Calculated properties

When BaCoPuSe3 (Cmcm, orthorhombic) is calculated with r2SCAN+rVV10, the Ba 5d contribution to N(EF) in states per eV per Ba atom is 0.009, the Co 3d contribution to N(EF) in states per eV per Co atom is 0.12, the Pu 6d contribution to N(EF) in states per eV per Pu atom is 0.015, the Pu 5f contribution to N(EF) in states per eV per Pu atom is 0.060 and the Se 4p contribution to N(EF) in states per eV per Se atom is 0.007.
We ran r2SCAN meta-GGA on Cu2TiSn (Pmmn, orthorhombic) and found that its Cu 3d contribution to N(EF) in states per eV per Cu atom is 0.11, its Ti 3d contribution to N(EF) in states per eV per Ti atom is 1.64, its Sn 5s contribution to N(EF) in states per eV per Sn atom is 0.014 and its Sn 5p contribution to N(EF) in states per eV per Sn atom is 0.18.
When Ta3NbSn (C2/c, monoclinic) is calculated with r2SCAN meta-GGA, the Ta 5d contribution to N(EF) in states per eV per Ta atom is 0.77, the Nb 4d contribution to N(EF) in states per eV per Nb atom is 0.91, the Sn 5s contribution to N(EF) in states per eV per Sn atom is 0.018 and the Sn 5p contribution to N(EF) in states per eV per Sn atom is 0.14.
We ran r2SCAN meta-GGA on Ni2Pt4Cu3 (C2/m) and found that its Ni 3d contribution to N(EF) in states per eV per Ni atom is 0.96, its Pt 5d contribution to N(EF) in states per eV per Pt atom is 0.57 and its Cu 3d contribution to N(EF) in states per eV per Cu atom is 0.20.
When ZrSiAs2 (Pm) is calculated with r2SCAN meta-GGA, the Zr 4d contribution to N(EF) in states per eV per Zr atom is 0.021, the Si 3p contribution to N(EF) in states per eV per Si atom is 0.009, the As 4s contribution to N(EF) in states per eV per As atom is 0.001 and the As 4p contribution to N(EF) in states per eV per As atom is 0.009.
We ran r2SCAN meta-GGA on CuAuO2 (I4122, tetragonal) and found that its Cu 3d contribution to N(EF) in states per eV per Cu atom is 0.33, its Au 5d contribution to N(EF) in states per eV per Au atom is 0.43 and its O 2p contribution to N(EF) in states per eV per O atom is 0.29.
We ran r2SCAN+rVV10 on IrV2Se6 (P-1) and found that its Ir 5d contribution to N(EF) in states per eV per Ir atom is 0.14, its V 3d contribution to N(EF) in states per eV per V atom is 0.35 and its Se 4p contribution to N(EF) in states per eV per Se atom is 0.25.
We ran r2SCAN+rVV10 on CrGeON (P4/nmm, tetragonal) and found that its Cr 3d contribution to N(EF) in states per eV per Cr atom is 0.42, its Ge 4s contribution to N(EF) in states per eV per Ge atom is 0.023, its Ge 4p contribution to N(EF) in states per eV per Ge atom is 0.009, its O 2p contribution to N(EF) in states per eV per O atom is 0.014 and its N 2p contribution to N(EF) in states per eV per N atom is 0.16.
When MnRuAs (Pnma) is calculated with r2SCAN meta-GGA, the Mn 3d contribution to N(EF) in states per eV per Mn atom is 0.099, the Ru 4d contribution to N(EF) in states per eV per Ru atom is 0.17, the As 4s contribution to N(EF) in states per eV per As atom is 0.009 and the As 4p contribution to N(EF) in states per eV per As atom is 0.057.
We ran r2SCAN meta-GGA on FeNiB2 (Amm2) and found that its Fe 3d contribution to N(EF) in states per eV per Fe atom is 0.55, its Ni 3d contribution to N(EF) in states per eV per Ni atom is 0.29 and its B 2p contribution to N(EF) in states per eV per B atom is 0.11.
When Ba2Bi (I4/mmm) is calculated with r2SCAN+rVV10, the Ba 5d contribution to N(EF) in states per eV per Ba atom is 0.51, the Bi 6s contribution to N(EF) in states per eV per Bi atom is 0.006 and the Bi 6p contribution to N(EF) in states per eV per Bi atom is 0.041.
When RuAl4 (Cm, monoclinic) is calculated with r2SCAN meta-GGA, the Ru 4d contribution to N(EF) in states per eV per Ru atom is 0.59 and the Al 3p contribution to N(EF) in states per eV per Al atom is 0.20.
We ran r2SCAN meta-GGA on Cu2Cr3GeS8 (R-3m, rhombohedral) and found that its Cu 3d contribution to N(EF) in states per eV per Cu atom is 0.57, its Cr 3d contribution to N(EF) in states per eV per Cr atom is 0.23, its Ge 4s contribution to N(EF) in states per eV per Ge atom is 0.012, its Ge 4p contribution to N(EF) in states per eV per Ge atom is 0.027 and its S 3p contribution to N(EF) in states per eV per S atom is 0.36.
When ScMg3Pd12 (P4/mmm, tetragonal) is calculated with r2SCAN meta-GGA, the Sc 3d contribution to N(EF) in states per eV per Sc atom is 0.47 and the Pd 4d contribution to N(EF) in states per eV per Pd atom is 0.87.
We ran r2SCAN meta-GGA on CaSn (Cmcm) and found that its Ca 3d contribution to N(EF) in states per eV per Ca atom is 0.37, its Sn 5s contribution to N(EF) in states per eV per Sn atom is 0.030 and its Sn 5p contribution to N(EF) in states per eV per Sn atom is 0.31.
We ran r2SCAN+U on AgMn4O8 (I4/m, tetragonal) and found that its Ag 4d contribution to N(EF) in states per eV per Ag atom is 0.061, its Mn 3d contribution to N(EF) in states per eV per Mn atom is 0.58 and its O 2p contribution to N(EF) in states per eV per O atom is 0.20.
We ran r2SCAN meta-GGA on ScCo6Sn6 (P6/mmm, hexagonal) and found that its Sc 3d contribution to N(EF) in states per eV per Sc atom is 1.20, its Co 3d contribution to N(EF) in states per eV per Co atom is 0.79, its Sn 5s contribution to N(EF) in states per eV per Sn atom is 0.033 and its Sn 5p contribution to N(EF) in states per eV per Sn atom is 0.17.
When CaNiC2 (Amm2) is calculated with r2SCAN meta-GGA, the Ca 3d contribution to N(EF) in states per eV per Ca atom is 0.053, the Ni 3d contribution to N(EF) in states per eV per Ni atom is 0.16 and the C 2p contribution to N(EF) in states per eV per C atom is 0.047.
We ran r2SCAN meta-GGA on Sc2Ni3Al5 (Cmc21, orthorhombic) and found that its Sc 3d contribution to N(EF) in states per eV per Sc atom is 0.70, its Ni 3d contribution to N(EF) in states per eV per Ni atom is 0.33 and its Al 3p contribution to N(EF) in states per eV per Al atom is 0.29.
We ran r2SCAN meta-GGA on Y4MnSn8 (Pmm2, orthorhombic) and found that its Y 4d contribution to N(EF) in states per eV per Y atom is 0.43, its Mn 3d contribution to N(EF) in states per eV per Mn atom is 0.53, its Sn 5s contribution to N(EF) in states per eV per Sn atom is 0.037 and its Sn 5p contribution to N(EF) in states per eV per Sn atom is 0.24.
When NiPt (Cm, monoclinic) is calculated with r2SCAN meta-GGA, the Ni 3d contribution to N(EF) in states per eV per Ni atom is 0.82 and the Pt 5d contribution to N(EF) in states per eV per Pt atom is 0.52.
When BaEuHgTe3 (Cmcm, orthorhombic) is calculated with r2SCAN+rVV10, the Ba 5d contribution to N(EF) in states per eV per Ba atom is 0.008, the Eu 5d contribution to N(EF) in states per eV per Eu atom is 0.004, the Eu 4f contribution to N(EF) in states per eV per Eu atom is 0.74, the Hg 5d contribution to N(EF) in states per eV per Hg atom is 0.00, the Te 5s contribution to N(EF) in states per eV per Te atom is 0.001 and the Te 5p contribution to N(EF) in states per eV per Te atom is 0.010.
When HfPt9Zn2 (P4/mmm, tetragonal) is calculated with r2SCAN meta-GGA, the Hf 5d contribution to N(EF) in states per eV per Hf atom is 0.27, the Pt 5d contribution to N(EF) in states per eV per Pt atom is 0.76 and the Zn 3d contribution to N(EF) in states per eV per Zn atom is 0.013.
We ran r2SCAN meta-GGA on BaLa2YRu (P4/mmm, tetragonal) and found that its Ba 5d contribution to N(EF) in states per eV per Ba atom is 0.82, its La 5d contribution to N(EF) in states per eV per La atom is 0.94, its La 4f contribution to N(EF) in states per eV per La atom is 0.11, its Y 4d contribution to N(EF) in states per eV per Y atom is 0.63 and its Ru 4d contribution to N(EF) in states per eV per Ru atom is 0.31.
When ScZr2Fe (Pnma, orthorhombic) is calculated with r2SCAN meta-GGA, the Sc 3d contribution to N(EF) in states per eV per Sc atom is 0.85, the Zr 4d contribution to N(EF) in states per eV per Zr atom is 1.00 and the Fe 3d contribution to N(EF) in states per eV per Fe atom is 0.77.
When IrPdCuSn (F-43m, cubic) is calculated with r2SCAN meta-GGA, the Ir 5d contribution to N(EF) in states per eV per Ir atom is 0.68, the Pd 4d contribution to N(EF) in states per eV per Pd atom is 0.34, the Cu 3d contribution to N(EF) in states per eV per Cu atom is 0.13, the Sn 5s contribution to N(EF) in states per eV per Sn atom is 0.045 and the Sn 5p contribution to N(EF) in states per eV per Sn atom is 0.32.
When La4Rh2I (R-3m, rhombohedral) is calculated with r2SCAN+rVV10, the La 5d contribution to N(EF) in states per eV per La atom is 1.02, the La 4f contribution to N(EF) in states per eV per La atom is 0.10, the Rh 4d contribution to N(EF) in states per eV per Rh atom is 0.094 and the I 5p contribution to N(EF) in states per eV per I atom is 0.050.
We ran r2SCAN meta-GGA on Sc6Ga2Al (P-62m) and found that its Sc 3d contribution to N(EF) in states per eV per Sc atom is 0.64, its Ga 4s contribution to N(EF) in states per eV per Ga atom is 0.009, its Ga 4p contribution to N(EF) in states per eV per Ga atom is 0.14 and its Al 3p contribution to N(EF) in states per eV per Al atom is 0.17.
When Cu13Fe2Ge2S16 (P-43m, cubic) is calculated with r2SCAN meta-GGA, the Cu 3d contribution to N(EF) in states per eV per Cu atom is 0.41, the Fe 3d contribution to N(EF) in states per eV per Fe atom is 0.15, the Ge 4s contribution to N(EF) in states per eV per Ge atom is 0.005, the Ge 4p contribution to N(EF) in states per eV per Ge atom is 0.020 and the S 3p contribution to N(EF) in states per eV per S atom is 0.40.
We ran r2SCAN meta-GGA on TiNb2Pt (Ama2) and found that its Ti 3d contribution to N(EF) in states per eV per Ti atom is 0.50, its Nb 4d contribution to N(EF) in states per eV per Nb atom is 0.68 and its Pt 5d contribution to N(EF) in states per eV per Pt atom is 0.27.
When Sc2Ru3Sn (Cmmm) is calculated with r2SCAN meta-GGA, the Sc 3d contribution to N(EF) in states per eV per Sc atom is 0.25, the Ru 4d contribution to N(EF) in states per eV per Ru atom is 0.70, the Sn 5s contribution to N(EF) in states per eV per Sn atom is 0.026 and the Sn 5p contribution to N(EF) in states per eV per Sn atom is 0.30.
When LaNi9Ge4 (I4/mcm, tetragonal) is calculated with r2SCAN meta-GGA, the La 5d contribution to N(EF) in states per eV per La atom is 0.72, the La 4f contribution to N(EF) in states per eV per La atom is 0.096, the Ni 3d contribution to N(EF) in states per eV per Ni atom is 0.87, the Ge 4s contribution to N(EF) in states per eV per Ge atom is 0.059 and the Ge 4p contribution to N(EF) in states per eV per Ge atom is 0.46.